| Formula | Space group | System | Functional | Result |
|---|---|---|---|---|
| trigonal Ni2Al3 | P-3m1, no. 164 | freestanding [2-1-10]-oriented nanowire, 1.15 nm in diameter,, 31 atoms per unit cell, composition Al19Ni12 | r2SCAN meta-GGA | N_broken/N_bulk for bonds no longer than 2.91 Å in the ideal cut 21 %; undercoordinated atom fraction (as cut, before relaxation) 65 % |
| TiSi2 | Cmcm | free-standing 1.51 nm diameter [001] nanowire, 45 atoms per repeat, as Ti15Si30 | r2SCAN meta-GGA | N_broken/N_bulk for bonds no longer than 3.1 Å in the ideal cut 16 %; undercoordinated atom fraction (as cut, before relaxation) 53 % |
| trigonal Pt2Al3 | P-3m1, no. 164 | freestanding [2-1-10]-oriented nanowire, 0.58 nm in diameter,, 7 atoms per unit cell, composition Al4Pt3 | r2SCAN meta-GGA | N_broken/N_bulk for bonds no longer than 3.09 Å in the ideal cut 39 %; undercoordinated atom fraction (as cut, before relaxation) 100 % |
| hexagonal Al3Ir | P63/mmc, no. 194 | freestanding [0001]-oriented nanowire, 0.63 nm in diameter,, 16 atoms per unit cell, composition Al12Ir4 | r2SCAN meta-GGA | N_broken/N_bulk for bonds no longer than 3.06 Å in the ideal cut 43 %; undercoordinated atom fraction (as cut, before relaxation) 100 % |
| Ta2N | P-3m1 | free-standing 1.02 nm diameter [0001] nanowire, 30 atoms per repeat, as Ta20N10 | r2SCAN meta-GGA | N_broken/N_bulk for bonds no longer than 2.61 Å in the ideal cut 22 %; undercoordinated atom fraction (as cut, before relaxation) 53 % |